Simulation summary

[PBEsol] C4Si3Ti (#115), +1% (001) biaxial strain: me* = 0.38 m_0
[PBE+U] ordered ZnS0.5Te0.5 (#160): me* = 0.13 m_0